Calculated properties

According to r2SCAN meta-GGA, Bi at the Σ9 (114)[1-10] symmetric tilt grain boundary in fcc Cu (substituting for Cu 3.6 Å from the boundary plane, one solute atom per 1.08 nm²) (remark: this method missed its lab check) has a segregation energy from a substitutional site in bulk Cu (negative if bound) of -0.40 eV.

At the RPBE level, interfacial La in the Cu(111)/Si3N4(0001) coincidence interface (beta polymorph of Si3N4) (interfacial solute density of one atom per 0.50 nm², 9:1 surface cells in coincidence at 0°, Si3N4 side strained by -0.3% and -0.3%) (remark: not checked against measurements; an idealized interface, with no sites tried inside the Si3N4) shows a segregation energy from a substitutional site in bulk Cu (negative if bound) (most stable site) of -3.24 eV.

According to DFT (PBEsol), Ge at the coincidence-lattice interface between Cu(111) and Si-terminated 3C-SiC(111) (interfacial solute density of one atom per 0.72 nm², 13:9 surface cells in coincidence at 13.9°, SiC side strained by -1.4% and -1.4%) (remark: not checked against measurements; an idealized interface, with no sites tried inside the SiC) has a segregation energy from a substitutional site in bulk Cu (negative if bound) (most stable site) of -0.33 eV.